DFT results

Compound; Case; Method; Remark; Bond dissociation enthalpy at 298 K [kJ/mol]
gas-phase reaction AgCl(NCMe) → AgCl + MeCN; NCMe: acetonitrile; r²SCAN-D4//PBE0-D3(BJ); not checked against measurements; 128.5